Calculated properties

* NiSeS in P213: r2SCAN volume per atom 17 Å³/atom